DFT results

| Compound | Theory | Remark | Reaction energy (each species adsorbed separately) [eV] |
|---|---|---|---|
| reaction Rh(cyclo[CH2CHCHCHCHCH])(MeCp)* → Rh(MeCp)* + cyclo[CH2CHCHCHCHCH]* on Rh(111) | RPBE//rev-vdW-DF2 | this method puts whole depositions too far uphill | -1.20 |